First-principles data

surface-hydroxylated m-HfO2(-111) (2.3 OH_t and 2.3 OH_br per nm²), surface Hf atom (bonded to 6 O, and to O of the adsorbate; 1.8 Å below the adsorbate-free surface's top heavy atom) beside the adsorbed product of the step O-SiH2(NEt2)* + H2O → O-SiH2(OH)* + HNEt2 (earlier: SiH2(NEt2)2 binds at O-H and loses NEt2 as HNEt2), surface coverage 0.76 nm⁻² by HSE06 ΔSCF on r2SCAN+rVV10 geometries (remark: its lab check passed, but had no case like this; the product may have lower forms; less sure for a transition metal in a compound) -> hafnium 4f7/2 core-electron binding energy shift (ΔCEBE) from the same level in the substrate 0.15 eV